DFT results

crystal  space group  functional  result
orthorhombic potassium pentazolate (KN5)  Pnma, No. 62  r²SCAN  average on-site IFC (K) 34 N/m; average on-site IFC (N) 579 N/m
orthorhombic InAlS3  Cmc2_1, No. 36  r2SCAN+rVV10  average on-site IFC (In) 132 N/m; average on-site IFC (Al) 199 N/m; average on-site IFC (S) 140 N/m
rhombohedral ZnP2N4  R-3, No. 148  r²SCAN  average on-site IFC (Zn) 193 N/m; average on-site IFC (P) 752 N/m; average on-site IFC (N) 453 N/m
orthorhombic Mg3FeSi2O8  Pmc2_1, No. 26  r2SCAN+U  average on-site IFC (Mg) 170 N/m; average on-site IFC (Fe) 161 N/m; average on-site IFC (Si) 745 N/m; average on-site IFC (O) 292 N/m
Ca3Te2Se  Immm  r2SCAN+rVV10  average on-site IFC (Ca) 69 N/m; average on-site IFC (Te) 83 N/m; average on-site IFC (Se) 68 N/m
monoclinic MnP2O8  C2/c, No. 15  r2SCAN+U  average on-site IFC (Mn) 490 N/m; average on-site IFC (P) 954 N/m; average on-site IFC (O) 362 N/m
monoclinic SbO2F  Cc, No. 9  r²SCAN  average on-site IFC (Sb) 602 N/m; average on-site IFC (O) 278 N/m; average on-site IFC (F) 102 N/m
trigonal SrPtTeO6  P312, No. 149  r²SCAN  average on-site IFC (Sr) 102 N/m; average on-site IFC (Pt) 717 N/m; average on-site IFC (Te) 695 N/m; average on-site IFC (O) 241 N/m
orthorhombic CaAgTaS4  Cmcm, No. 63  r2SCAN+rVV10  average on-site IFC (Ag) 45 N/m; average on-site IFC (Ca) 83 N/m; average on-site IFC (Ta) 424 N/m; average on-site IFC (S) 139 N/m
monoclinic SrCa4O5  C2/m, No. 12  r²SCAN  average on-site IFC (Sr) 157 N/m; average on-site IFC (Ca) 140 N/m; average on-site IFC (O) 114 N/m
rhombohedral SrGe7P12  R-3, No. 148  r²SCAN  average on-site IFC (Sr) 12 N/m; average on-site IFC (Ge) 207 N/m; average on-site IFC (P) 175 N/m
KMnCl3·2H2O  P-1  r2SCAN+U  average on-site IFC (K) 26 N/m; average on-site IFC (Mn) 111 N/m; average on-site IFC (O) 564 N/m; average on-site IFC (H) 266 N/m; average on-site IFC (Cl) 51 N/m
orthorhombic Nd2Cu2O5  Pbam, No. 55  r²SCAN  average on-site IFC (Nd) 176 N/m; average on-site IFC (Cu) 251 N/m; average on-site IFC (O) 156 N/m
trigonal palladium ditelluride (PdTe2)  P-3m1, No. 164  r2SCAN+rVV10  average on-site IFC (Pd) 146 N/m; average on-site IFC (Te) 92 N/m
monoclinic ZnGaVO4  C2/m, No. 12  r2SCAN+U  average on-site IFC (Zn) 162 N/m; average on-site IFC (Ga) 270 N/m; average on-site IFC (V) 338 N/m; average on-site IFC (O) 220 N/m
Mn7Pd9  I4/mmm  r²SCAN  average on-site IFC (Mn) 110 N/m; average on-site IFC (Pd) 129 N/m
iodargyrite (silver(I) iodide)  -  r2SCAN+rVV10  average on-site IFC (Ag) 41 N/m; average on-site IFC (I) 68 N/m
orthorhombic YSi3N5  P2_12_12_1, No. 19  r²SCAN  average on-site IFC (Y) 152 N/m; average on-site IFC (Si) 592 N/m; average on-site IFC (N) 407 N/m
cubic Al8SbAs7  F-43m, No. 216  r²SCAN  average on-site IFC (Al) 156 N/m; average on-site IFC (Sb) 187 N/m; average on-site IFC (As) 169 N/m
tetragonal KBS2O8  P4/ncc, No. 130  r²SCAN  average on-site IFC (K) 34 N/m; average on-site IFC (B) 486 N/m; average on-site IFC (S) 1284 N/m; average on-site IFC (O) 418 N/m
Co2FeAl  Fm-3m  r²SCAN  average on-site IFC (Co) 194 N/m; average on-site IFC (Fe) 196 N/m; average on-site IFC (Al) 182 N/m
ScAl3N4  Cm  r²SCAN  average on-site IFC (Sc) 360 N/m; average on-site IFC (Al) 306 N/m; average on-site IFC (N) 301 N/m
chalcopyrite AGSe  -  r2SCAN+rVV10  average on-site IFC (Ag) 51 N/m; average on-site IFC (Ga) 154 N/m; average on-site IFC (Se) 136 N/m
zavaritskite (bismuth oxide fluoride)  P4/nmm, No. 129  r²SCAN  average on-site IFC (Bi) 163 N/m; average on-site IFC (O) 121 N/m; average on-site IFC (F) 47 N/m